First-principles data

Q: What does DFT-r2SCAN give for a Ga atom (bonded to 4 O; 3.20 Å from the defect) at an O vacancy holding one H (charge -1; as H on metal; the missing O was bonded to 3 In and 1 Zn; nearest metals Zn at 1.6 Å, In at 2.0 Å, In at 2.3 Å, In at 2.5 Å and Ga at 3.6 Å) in amorphous InGaZnO₄ (a-InGaZnO₄) (remark: such values missed their lab check; a learned potential made the glass; metals trap two of the electrons, and in HSE06 such forms are almost never as stable as charge +1)?
A: The quadrupole interaction constant C_Q of the ⁷¹Ga nucleus is -12.2 MHz and the η (EFG) is 0.53.